Computed values

1. Cu$_{11}$Au$_{7}$Si$_{2}$(111) surface in Cm, No. 8: r²SCAN surface energy per unit area 1.19 J m-2
2. Mg$_{3}$WO$_{6}$ in R3, No. 146, Cl interstitial: the study of a defect (r2SCAN, against HSE06's band edges) energy of formation of the defect with the Fermi energy at the gap centre, in the growth limit that favours it 5.95 eV, Cl_i formation energy (E$_{F}$ at midgap, elemental Cl reference) 4.75 eV
3. CaBi2O6 in P-31m, (11-21) surface: r²SCAN surface energy per unit area 0.78 J m-2
4. Bi$_{4}$Sb$_{3}$Te in Pm, No. 6: r2SCAN+rVV10 calculated band gap 0.00 eV
5. CaSn2Te3 in Immm: r²SCAN density 5.59 g cm⁻³, energy above the convex hull of competing phases 24 meV per atom, cohesive energy per atom 3.35 eV/atom
6. Cs$_{8}$Ta$_{7}$ReSi$_{8}$S$_{40}$ in P1, No. 1: HSEsol density 4.05 g cm⁻³
7. Pd$_{4}$Pb(100) surface in I4/m, No. 87: r²SCAN vacuum work function 4.53 eV
8. GaAl$_{3}$Sb$_{3}$As in Pmn2$_{1}$, No. 31: r2SCAN+rVV10 B$_{0}$ 61 GPa
9. LiMg$_{2}$GaTe$_{4}$ in I-4, No. 82: r2SCAN+rVV10 volume per atom 31.3 A^3/atom
10. LiTiV2F15 in R3c, scheme: MBD-FI, parts: layers: HSE06 without dispersion (on r2SCAN+U+rVV10's structures) E$_{exf}$ (HSE06, no dispersion) -4.5 meV Å⁻²
11. Pd$_{2}$Te$_{3}$Se in P-3m1, No. 164: r²SCAN net magnetization 0.00 Bohr magnetons per atom
12. Ni$_{3}$In$_{2}$Sn(0001) surface in P-6m2, No. 187: RPBE RPBE-calculated hydrogen adsorption energy ΔE_H* -0.67 eV, RPBE-calculated chlorine adsorption energy ΔE_Cl* -0.95 eV, hydrogen adsorption energy minus chlorine adsorption energy calculated with the RPBE functional 0.28 eV
13. BeSi$_{2}$CN$_{2}$ in Cm, No. 8, vanadium at the Be position: r2SCAN, against HSE06's band edges position of the defect's donor level below E$_{CBM}$ 0.81 eV, energy of the defect's acceptor level (E$_{VBM}$ = 0) 3.56 eV, V defect level depth (deepest level) 0.87 eV
14. 4H-silicon carbide(21-30) surface: r²SCAN surface energy per unit area 3.14 J m-2 [observed: SiC (phase not stated): mean surface energy = 2.8 J/m² (ceramic)]
15. Cd6Zn(SH)S6Cl in Pmn21: r²SCAN r2SCAN electronic dielectric constant 4.95
16. ZrCuGe in I4/mmm, No. 139: GGA-PBEsol net magnetization 0.00 Bohr magnetons per atom
17. KI$_{3}$ (potassium triiodide) in Cmcm, No. 63: r2SCAN+rVV10 heat of formation -0.81 eV/atom [observed: KI3 (phase not stated): formation enthalpy = -76.6 kcal/mol (298 K)]
18. Ac3MgIr in Cmcm: GGA-PBEsol heat of formation -0.29 eV/atom
19. Zr$_{57}$O$_{23}$ in P321, No. 150: r²SCAN heat of formation -1.70 eV/atom
20. Zn$_{3}$SnO$_{2}$F$_{6}$ in P2/m, No. 10: r2SCAN+rVV10 shear modulus 48 GPa, modulus of elasticity in tension 129 GPa
21. KOH (potassium hydroxide) in Cmcm, No. 63: r²SCAN net magnetization 0.00 Bohr magnetons per atom
22. LaZr$_{3}$N$_{5}$ in Cmcm, No. 63, carriers: electrons: HSE smallest HSE06 direct gap between the first and second conduction bands near the band edge (up to 5 eV) 0.39 eV
23. Cu$_{3}$Ga$_{4}$Se$_{8}$ in Pm, No. 6: r2SCAN+rVV10 net magnetization 0.00 Bohr magnetons per atom
24. Ag2MoO4 in Fd-3m: r2SCAN+rVV10 net magnetization 0.00 Bohr magnetons per atom